First-principles data

When Ga2Sb [P63/mmc] (+1.2% uniaxial strain along [0001]) is calculated with HSE, the min. optical phonon freq. at Γ (imag. as negative) is -28.55 cm⁻¹.